Ge(111), with one Br on each top Ge atom, etch step (*Ge)3GeBr + NH3(g) → (*Ge)3Ge(NH2) + HBr(g) (NH3 replacing Br), 1.25 nm² cell by r2SCAN+rVV10 (remark: other bonds change too) → new germanium–nitrogen bond length in the product 1.83 Å
aqueous [Sn(C3H3O4)(H2O)3]⁺, distorted seesaw, singlet, ligand bound by 1 carboxyl O, protonated at carboxyl O; ligand, in any protonation state: malonate by ωB97M-V/SMD//B3LYP-D4 with no outer waters → intrinsic atomic orbital partial charge on tin 1.23 e, intrinsic atomic orbital charge on the malonate ligand -0.57 e, mean IAO charge of the aqua ligands 0.11 e, q_IAO(most positive H) 0.436 e